Relaxed structures from a DFT study of randomly placed S atoms on N sites in ZrN (Fm-3m); 12.0 per 100 lattice sites, or 24% of the N sites

They can include metastable forms, forms that only their symmetry keeps from distorting, and reference structures, such as a clean host or a free molecule. Many lattices were held, and may come from another functional. Learned potentials proposed many of the starting structures, and made any amorphous part.

A periodic cell (79 N, 25 S and 104 Zr atoms), relaxed in PBEsol with the lattice free:
208
Lattice="7.1205 -9.4266 7.0794 -11.7911 -7.0571 -0.0594 4.6893 -7.1108 -11.796" pbc="T T T"
Zr -2.582 -11.635 -9.561
N -4.82 -16.586 -9.545
S -2.265 -14.192 -9.494
N -4.714 -11.846 -9.485
S -0.018 -11.764 -9.523
N 2.418 -9.56 -9.453
N -2.315 -9.407 -9.514
Zr -6.86 -12.085 -9.413
Zr 2.537 -11.858 -9.408
Zr 4.754 -9.488 -9.441
N 4.66 -7.241 -9.442
Zr -4.852 -14.238 -9.256
Zr 0.043 -9.261 -9.223
Zr 2.384 -7.324 -9.226
Zr 0.364 -14.16 -9.129
S -2.287 -16.441 -7.315
Zr -2.366 -18.992 -7.214
Zr -4.845 -16.553 -7.166
N -7.035 -11.88 -7.179
N 7.073 -11.849 -7.195
Zr -2.383 -9.466 -7.242
Zr 2.397 -9.517 -7.185
Zr 4.735 -7.192 -7.185
Zr 0.287 -16.57 -7.088
N 2.491 -16.529 -7.1
Zr 2.461 -14.173 -7.061
N 4.746 -14.178 -7.103
Zr 7.036 -14.168 -7.13
N 2.412 -11.852 -7.073
Zr -4.683 -11.789 -7.099
Zr 4.725 -11.843 -7.101
N -2.337 -11.732 -7.134
N -4.611 -9.456 -7.113
N 0.006 -9.472 -7.099
N 4.692 -9.536 -7.1
Zr -0.018 -7.133 -7.079
N -4.685 -14.153 -7.038
N 0.077 -14.159 -7.023
Zr 0.045 -11.805 -6.972
N 2.372 -7.196 -6.985
Zr -2.361 -13.926 -6.934
Zr 2.384 -4.956 -6.944
Zr 0.029 -19.064 -5.029
N -2.349 -18.83 -5.027
Zr 9.426 -14.043 -4.97
Zr 7.09 -11.87 -4.976
Zr -7.049 -11.606 -5.012
Zr 0.035 -9.485 -4.962
Zr 0.145 -4.934 -5.013
Zr 6.841 -16.305 -4.866
Zr 0.001 -13.998 -4.914
Zr -0.024 -23.498 -4.769
N 0.012 -21.251 -4.815
Zr 2.365 -21.087 -4.808
Zr 4.586 -18.907 -4.814
N 2.34 -18.849 -4.798
N -4.734 -16.496 -4.785
Zr -2.596 -16.49 -4.847
Zr 2.527 -16.537 -4.766
N 4.695 -16.513 -4.768
Zr -4.578 -14.09 -4.783
Zr 4.703 -14.143 -4.773
N 7.041 -14.106 -4.802
N 4.697 -11.889 -4.807
N -4.697 -11.771 -4.779
Zr 4.955 -9.676 -4.787
N -4.746 -7.127 -4.77
S 9.308 -16.583 -4.653
N -2.328 -14.185 -4.707
N 2.374 -14.226 -4.734
Zr 2.335 -11.987 -4.746
Zr -2.34 -11.947 -4.739
N 0.003 -11.774 -4.729
S -2.401 -9.477 -4.684
N -7.084 -9.365 -4.685
Zr -4.89 -9.429 -4.738
N -0.074 -7.156 -4.743
S 4.686 -7.105 -4.657
Zr -2.332 -7.033 -4.682
Zr 2.143 -6.938 -4.665
N 2.416 -4.676 -4.705
S 7.123 -18.805 -4.635
S -0.025 -16.548 -4.589
Zr -9.268 -9.418 -4.622
S 2.465 -9.441 -4.646
Zr -2.446 -18.839 -2.843
N 4.711 -14.204 -2.468
S -7.04 -11.799 -2.487
N 2.292 -11.828 -2.475
Zr 4.507 -11.787 -2.529
S 6.959 -11.83 -2.472
N -4.789 -9.418 -2.472
Zr -4.736 -7.054 -2.512
N -7.116 -6.993 -2.518
S -0.171 -4.526 -2.454
S 0.015 -19.029 -2.443
Zr 2.524 -18.866 -2.419
N 2.522 -16.556 -2.359
Zr 4.723 -16.578 -2.391
N 7.069 -16.531 -2.355
S -0.038 -14.276 -2.394
Zr 2.505 -14.217 -2.377
S 9.485 -14.235 -2.41
N -4.784 -14.106 -2.382
Zr -2.548 -13.941 -2.416
Zr -4.548 -11.788 -2.433
Zr -0.002 -11.831 -2.374
N -2.325 -11.708 -2.362
N 4.717 -9.489 -2.351
N -9.417 -9.371 -2.377
S -0.017 -9.405 -2.394
Zr -7.088 -9.232 -2.364
Zr 2.293 -4.786 -2.367
Zr -4.844 -16.368 -2.31
S -2.239 -16.441 -2.344
Zr 6.933 -14.373 -2.334
N -2.385 -7.081 -2.342
N 2.372 -7.108 -2.303
Zr 0.014 -6.988 -2.317
Zr -2.647 -4.798 -2.22
Zr -2.554 -9.409 -2.13
Zr 2.523 -9.4 -2.095
Zr 4.704 -7.257 -2.114
Zr 0.04 -2.036 -2.134
Zr 0.365 -16.643 -2.012
Zr 2.116 -11.911 -0.251
Zr -7.023 -6.954 -0.298
Zr -4.85 -4.721 -0.292
S -2.222 -18.852 -0.175
Zr 4.699 -14.386 -0.204
Zr -4.793 -9.68 -0.243
N -7.124 -9.437 -0.18
N 7.094 -14.239 -0.122
Zr -9.477 -9.656 -0.122
N -7.146 -4.654 -0.124
N 4.785 -16.602 -0.039
Zr 2.465 -16.538 0.02
N -4.705 -16.374 0
N 2.342 -14.226 -0.048
Zr -4.699 -14.103 -0.041
N -2.363 -14.067 -0.014
N -4.712 -11.868 -0.046
Zr -7.083 -11.822 0.049
Zr -2.338 -11.798 -0.003
N -0.094 -11.786 0.011
Zr 7.1 -11.622 -0.018
S -9.411 -7.096 0.004
Zr -2.112 -7.022 -0.028
Zr 2.329 -7.034 0
N 2.371 -4.798 -0.008
Zr -2.157 -2.613 -0.027
Zr 0.278 -18.868 0.099
N 0.06 -16.497 0.127
Zr -0.004 -14.121 0.126
S 4.618 -11.84 0.085
N -2.322 -9.433 0.057
N 2.367 -9.407 0.103
Zr 4.733 -9.287 0.065
S -4.611 -7.167 0.08
N 0.094 -7.115 0.056
N 4.713 -7.043 0.099
N -2.308 -4.796 0.05
Zr 0.065 -4.784 0.111
N 0.047 -2.393 0.086
Zr -2.385 -16.287 0.186
Zr 0.052 -9.454 0.162
Zr -7.332 -9.637 1.98
S 2.355 -11.79 2.236
Zr 0.015 -16.498 2.315
Zr -4.711 -16.315 2.3
Zr 2.199 -14.33 2.298
N -4.703 -14.1 2.303
Zr -2.344 -14.09 2.338
S 4.743 -13.962 2.322
Zr -4.66 -11.902 2.325
N -7.07 -11.841 2.29
N -2.384 -11.776 2.321
S -4.78 -9.414 2.252
Zr -2.209 -9.417 2.323
N 2.383 -7.028 2.339
Zr 4.723 -7.041 2.347
Zr 2.358 -4.752 2.349
N -2.335 -16.44 2.353
N -0.054 -14.128 2.367
Zr -0.158 -11.767 2.363
N 0.066 -9.415 2.396
Zr 2.399 -9.255 2.379
N 4.748 -9.243 2.364
N -2.153 -7.087 2.368
Zr 0.039 -7.08 2.376
N 0.083 -4.745 2.39
S 7.15 -11.826 2.451
Zr 4.753 -11.424 2.72
Zr -2.347 -16.416 4.524
N 2.253 -14.113 4.549
Zr -4.653 -14.134 4.628
Zr -0.003 -14.104 4.645
N -4.676 -11.805 4.573
Zr 4.713 -9.308 4.634
N 4.739 -7.035 4.602
N -4.706 -16.333 4.656
N -2.341 -14.097 4.66
Zr -2.318 -11.773 4.65
N -0.013 -11.761 4.669
Zr 2.333 -11.718 4.707
Zr 0.011 -9.423 4.665
N 2.34 -9.344 4.682
N 4.751 -11.725 4.874

A periodic cell (79 N, 25 S and 104 Zr atoms), relaxed in PBEsol with the lattice free:
208
Lattice="-11.7695 0.0257 -7.0285 -4.7873 9.4448 9.4697 4.7402 9.4112 -9.4596" pbc="T T T"
Zr -4.958 9.057 -14.086
N -7.097 9.399 -14.123
N 0.172 9.429 -11.889
Zr -4.715 6.89 -11.759
Zr -9.327 7.024 -11.734
N -7.028 7.036 -11.683
Zr -2.015 9.173 -11.662
N -9.301 9.373 -11.747
Zr -7.158 9.411 -11.749
S -4.583 9.448 -11.711
Zr -9.365 11.652 -11.727
N -7.093 11.723 -11.743
Zr -4.9 11.97 -11.488
Zr -2.257 7.051 -9.619
Zr 0.151 9.364 -9.64
S -6.978 4.709 -9.451
N -2.315 9.317 -9.456
N 2.384 9.406 -9.473
Zr -2.092 11.512 -9.501
Zr -9.51 4.754 -9.41
N -9.29 7.114 -9.418
N -4.689 7.115 -9.407
Zr -7.064 7.251 -9.425
N -7.061 9.485 -9.386
N -9.386 11.8 -9.376
Zr -7.156 11.777 -9.378
N -7.144 14.124 -9.353
Zr -9.316 9.452 -9.345
N -4.811 11.81 -9.312
Zr -4.77 9.405 -9.231
Zr -9.423 14.158 -9.236
Zr -9.398 2.584 -7.214
S -0.126 9.449 -7.171
Zr -2.692 9.469 -7.234
N -7.033 2.382 -7.146
Zr -2.544 4.524 -7.096
N -9.36 4.789 -7.075
N -4.735 4.766 -7.072
N -11.707 7.049 -7.121
S -2.276 7.029 -7.15
N 2.49 7.038 -7.078
Zr -9.359 7.055 -7.097
N -7.071 7.096 -7.113
N -9.403 9.429 -7.114
Zr 2.501 9.384 -7.113
Zr -7.073 9.471 -7.06
N 2.46 11.686 -7.105
Zr -4.891 11.788 -7.065
S -2.317 11.93 -7.123
Zr -4.838 7.105 -7.047
Zr 0.306 7.065 -7.002
Zr -11.786 9.505 -6.983
N -4.879 9.459 -6.975
Zr -9.457 11.785 -7.02
N -7.144 11.789 -7.04
Zr 0.284 11.821 -6.953
N -9.461 14.068 -7.004
Zr -7.088 14.115 -7.02
N -4.851 14.164 -7.001
Zr -9.277 16.305 -7.044
S -11.796 16.542 -6.978
N -7.069 16.486 -7.01
Zr -6.989 4.734 -6.946
Zr -2.665 14.395 -6.812
Zr -6.801 2.577 -4.947
Zr -11.513 6.844 -4.945
Zr -7.086 7.085 -4.861
Zr -9.284 9.403 -4.918
N -7.013 4.802 -4.755
N -9.33 7.084 -4.756
Zr 0.306 9.345 -4.766
N -9.475 11.78 -4.767
Zr -11.886 2.382 -4.672
N -4.575 2.451 -4.702
N -11.694 4.631 -4.733
N -2.297 4.637 -4.729
Zr -4.651 4.736 -4.715
Zr -9.395 4.831 -4.739
Zr -2.38 6.83 -4.739
N 0.118 7.021 -4.707
N -4.724 7.084 -4.72
S -2.322 9.442 -4.659
N -7.097 9.459 -4.701
Zr -4.91 9.477 -4.69
Zr -7.149 11.806 -4.698
N -4.807 11.768 -4.68
N 0.069 11.844 -4.691
Zr -11.807 11.899 -4.682
Zr -2.391 12.02 -4.694
N -11.791 14.147 -4.735
Zr -9.491 14.14 -4.728
N -7.142 14.07 -4.682
N -9.566 16.336 -4.666
Zr -7.319 16.289 -4.66
S -4.813 16.541 -4.702
S -9.337 2.266 -4.648
Zr 0.075 4.721 -4.572
Zr -4.789 13.978 -4.63
N -2.502 14.299 -4.594
S -11.812 9.346 -4.521
Zr -0.235 14.185 -4.525
Zr -11.852 16.442 -4.452
Zr -9.497 11.979 -2.56
S -7.119 2.247 -2.483
Zr -6.994 4.735 -2.541
Zr -11.847 14.11 -2.479
Zr -0.064 16.543 -2.455
N -2.28 2.337 -2.389
Zr -4.542 2.378 -2.383
Zr 0.027 2.371 -2.379
N -4.659 4.705 -2.443
Zr 0.285 6.894 -2.387
Zr -4.667 7.047 -2.354
S -11.966 7.121 -2.383
S -2.194 7.095 -2.352
S -0.135 9.432 -2.385
Zr 0.21 11.962 -2.44
N -4.78 14.151 -2.366
N -7.11 16.402 -2.381
Zr -11.668 4.577 -2.289
Zr -2.336 4.584 -2.345
N -9.378 4.675 -2.299
N -0.018 4.651 -2.349
S -7.117 7.201 -2.317
S -9.539 9.416 -2.343
N -4.829 9.463 -2.304
Zr -6.965 9.7 -2.289
Zr -4.887 11.822 -2.335
N -11.886 11.881 -2.306
N -7.172 11.88 -2.334
N -9.465 14.142 -2.343
Zr -7.121 14.122 -2.341
N -14.164 14.172 -2.291
N -0.056 14.22 -2.284
Zr -2.42 14.373 -2.325
N -2.375 16.597 -2.329
Zr -9.521 6.823 -2.241
S -2.339 11.867 -2.245
Zr -4.702 16.498 -2.199
Zr -12.104 9.691 -2.051
Zr -2.705 9.46 -2.009
Zr -4.508 4.693 -0.204
Zr -4.764 14.161 -0.155
N -2.263 4.706 -0.085
Zr 0.015 4.664 -0.079
Zr -0.164 0.218 -0.034
N -4.624 2.317 -0.042
Zr -2.372 2.344 -0.037
N 0.008 2.401 -0.033
N -9.489 7.018 0.008
Zr -2.493 7.142 0.047
Zr -14.303 9.47 -0.023
N -0.046 11.749 -0.009
S -9.514 11.815 -0.027
N -14.283 11.852 0.023
Zr -0.083 13.951 0.004
N -7.023 14.142 -0.006
N -2.422 14.158 0.048
Zr -2.549 16.486 0.023
Zr -9.663 4.746 0.098
S -7.07 4.689 0.057
N -4.77 7.113 0.079
N -11.857 9.398 0.093
N -7.1 9.515 0.067
Zr -4.815 9.463 0.064
Zr -12.073 11.642 0.1
Zr -6.949 11.818 0.064
N -4.734 11.824 0.077
Zr -9.238 14.362 0.068
N -4.755 16.472 0.076
N -14.218 7.102 0.178
Zr -11.866 7.085 0.189
Zr -7.066 7.262 0.228
Zr -9.406 9.269 0.203
N -2.469 9.477 0.178
Zr -2.465 11.81 0.248
Zr -2.165 4.513 2.118
Zr -9.531 7.107 2.242
Zr -11.588 9.477 2.244
S -4.77 4.835 2.353
Zr -4.914 7.331 2.439
Zr -7.159 9.502 2.406
N -4.859 9.496 2.432
Zr -2.585 9.613 2.397
Zr -4.767 11.652 2.438
N -7.106 11.757 2.399
S -4.799 14.112 2.379
Zr -2.263 14.158 2.379
S -2.326 7.059 2.514
N -7.182 7.211 2.494
S -14.159 9.47 2.454
N -9.395 9.479 2.462
Zr -9.467 11.835 2.503
N -2.402 11.854 2.464
S -2.434 4.785 4.678
N -2.559 9.572 4.736
Zr -7.095 11.86 4.733
Zr -2.46 11.858 4.743
Zr -7.014 7.152 4.785
N -4.853 7.176 4.756
S -11.902 9.449 4.762
N -7.091 9.516 4.77
Zr -4.818 9.525 4.809
Zr -9.299 9.662 4.764
N -4.785 11.835 4.775
Zr -2.691 7.338 5.008
Zr -7.124 9.456 7.127
N -4.835 9.5 7.131

A periodic cell (79 N, 25 S and 104 Zr atoms), relaxed in PBEsol with the lattice free:
208
Lattice="-0.0172 -9.4391 9.4481 -4.7214 9.4253 9.4429 -14.1691 -2.3715 -2.3479" pbc="T T T"
Zr -14.152 -4.719 0.046
Zr -11.853 -2.365 0.017
Zr -9.524 -0.218 0.009
N -11.853 -0.092 0.038
Zr -4.73 -0.06 0.033
N -14.139 -2.39 0.053
N -9.499 -2.446 0.075
N -2.336 -0.032 0.092
Zr -14.175 -0.057 0.214
Zr -7.395 0.214 2.138
N -14.161 -4.702 2.349
N -9.559 -0.013 2.345
Zr -2.211 -0.001 2.339
N -9.501 -4.681 2.365
Zr -11.838 -4.559 2.365
Zr -4.493 -2.535 2.414
Zr -14.151 -2.391 2.386
Zr -9.624 -2.401 2.352
N -11.866 -2.336 2.357
S -7.059 -2.344 2.378
N -2.269 -2.341 2.392
Zr -11.783 -0.068 2.376
N -14.149 -0.042 2.413
N -2.354 2.216 2.375
Zr -13.976 2.312 2.391
N -11.781 2.279 2.376
S -4.823 -0.03 2.497
Zr -9.534 2.388 2.542
Zr -7.009 2.352 4.479
Zr -14.113 -4.733 4.649
N -14.124 -2.366 4.621
N -14.189 -7.037 4.732
N -9.499 -6.97 4.688
N -11.842 -4.684 4.662
Zr -9.615 -4.707 4.68
Zr -4.538 -4.647 4.741
N -2.343 -4.589 4.654
Zr -0.155 -4.635 4.727
N -9.472 -2.383 4.704
N -4.646 -2.366 4.733
Zr -11.79 -2.344 4.692
Zr -9.587 -0.058 4.727
N -16.414 -0.034 4.723
Zr -14.157 -0.002 4.682
N -11.837 -0.027 4.695
S -7.041 -0.016 4.664
N -2.272 -0.047 4.705
Zr -2.351 2.192 4.728
Zr -16.572 2.33 4.72
N -14.144 2.282 4.73
Zr -11.83 2.289 4.708
N -9.49 2.321 4.697
N -4.674 2.325 4.682
Zr -14.22 4.501 4.734
N -11.92 4.567 4.712
Zr -9.643 4.67 4.725
S -7.076 -4.763 4.807
Zr -2.315 -2.327 4.753
N -16.554 4.745 4.81
S -7.18 4.714 4.798
Zr -4.723 4.695 4.791
Zr -11.888 -7.053 4.956
Zr -7.077 -2.374 4.976
Zr -4.5 -0.039 4.985
Zr -14.061 -2.381 6.826
Zr -9.5 -6.979 6.928
Zr -11.817 -4.682 6.914
Zr -2.336 -4.699 6.909
Zr -9.647 2.383 6.855
Zr -4.486 2.382 6.924
Zr -11.846 4.685 6.886
Zr -4.714 -6.88 7.013
N -14.067 -4.65 7.013
N -11.756 -2.363 7.013
Zr -9.448 -2.407 7.017
Zr -4.682 -2.414 6.97
N -2.288 -2.319 6.997
Zr -16.277 -0.209 7.045
Zr -11.823 -0.05 7.027
N -14.071 -0.02 6.973
N -9.456 -0.021 6.969
Zr -2.299 0.027 7.046
N -11.833 2.309 7.039
Zr -11.705 -9.488 7.145
S -14.247 -9.413 7.118
N -7.128 -7.093 7.106
N -2.404 -7.053 7.099
Zr -14 -6.869 7.09
N -9.444 -4.692 7.059
N -4.711 -4.674 7.099
N -16.425 -2.345 7.062
S -16.552 2.342 7.107
Zr -14.015 2.354 7.086
S -7.069 2.364 7.098
N -14.186 4.686 7.093
N -9.466 4.67 7.079
N -4.753 4.764 7.126
Zr -16.508 4.871 7.093
Zr -9.462 6.885 7.082
N -9.525 -9.425 7.172
Zr -7.345 -9.427 7.201
N -11.798 -7.074 7.185
N -7.053 -2.44 7.211
Zr -7.05 -0.212 7.221
N -4.667 -0.002 7.153
Zr -7.086 -4.709 7.271
Zr -7.048 4.942 7.311
Zr -14.18 6.987 7.286
Zr -2.082 -2.102 9.176
Zr -9.426 -0.196 9.17
Zr -14.198 0.161 9.239
S -14.184 -2.42 9.345
N -11.798 -0.042 9.301
Zr -11.825 7.235 9.259
N -7.161 -9.378 9.404
Zr -12.02 -7.308 9.432
N -4.77 -7.18 9.43
S -9.482 -7.1 9.448
Zr -6.925 -7.118 9.405
S -11.736 -4.771 9.443
S -2.37 -4.663 9.373
Zr -9.272 -4.556 9.435
N -9.416 -2.382 9.414
Zr -11.627 -2.226 9.383
N -7.035 -0.053 9.44
Zr -4.701 0.043 9.355
Zr -12.024 2.138 9.41
S -9.498 2.366 9.431
S -11.789 4.686 9.378
N -14.238 -7.252 9.461
Zr -2.616 -7.23 9.472
Zr -4.889 -4.922 9.477
N -7.085 -4.73 9.479
S -4.624 -2.425 9.546
Zr -7.208 -2.332 9.453
Zr -16.741 -2.174 9.52
N -16.554 0.02 9.483
Zr -16.546 2.3 9.494
N -14.249 2.407 9.463
S -4.58 2.5 9.456
N -16.597 4.714 9.469
Zr -14.376 4.702 9.475
Zr -9.235 4.911 9.461
Zr -4.911 4.976 9.476
N -9.448 7.102 9.473
Zr -7.104 7.119 9.476
N -4.726 7.123 9.474
Zr -4.704 9.272 9.521
Zr -14.175 -5 9.557
N -7.069 4.738 9.553
Zr -7.018 2.267 9.702
Zr -11.777 -0.032 11.582
S -9.329 0.021 11.646
N -7.142 -7.035 11.679
Zr -7.114 -4.763 11.686
Zr -6.838 -0.022 11.667
S -16.47 -7.079 11.79
Zr -4.741 -6.934 11.841
Zr -2.355 -5.014 11.784
N -9.462 -4.771 11.814
Zr -14.067 -2.667 11.792
N -11.766 -2.475 11.755
Zr -9.471 -2.548 11.848
N -7.158 -2.378 11.809
S -2.46 -2.384 11.753
Zr -16.773 -0.223 11.841
S -14.27 -0.052 11.815
N -4.703 -0.022 11.833
N -11.747 2.252 11.773
Zr -13.976 2.514 11.823
Zr -11.847 4.495 11.823
N -9.408 4.713 11.834
Zr -7.03 4.743 11.823
N -4.737 4.755 11.843
N -14.182 -4.893 11.869
N -4.794 -4.726 11.857
N -16.491 -2.392 11.855
S -16.51 2.313 11.931
N -7.091 2.406 11.912
Zr -11.824 -4.794 11.979
Zr -16.557 -4.56 12.025
Zr -4.755 2.419 11.996
Zr -9.47 2.541 12.036
Zr -4.958 -2.502 12.107
S -12.056 -0.19 14.093
Zr -9.593 -0.066 14.077
Zr -11.649 -2.618 14.18
N -9.443 -2.438 14.181
Zr -16.763 -2.349 14.221
S -14.212 -2.332 14.231
Zr -7.16 -2.325 14.213
N -16.694 0.004 14.231
Zr -4.609 -0.031 14.201
S -7.11 0.122 14.21
Zr -11.793 2.256 14.194
N -9.456 2.412 14.225
N -4.836 2.398 14.187
Zr -7.114 2.59 14.182
N -4.75 -2.346 14.308
Zr -14.489 0.265 14.374
Zr -4.783 2.43 16.365
N -11.827 -2.416 16.481
Zr -4.732 -2.364 16.536
S -9.489 -0.003 16.498
N -16.566 -2.339 16.564
N -7.085 -2.268 16.598
N -4.767 0.024 16.594
Zr -6.926 -0.019 16.762
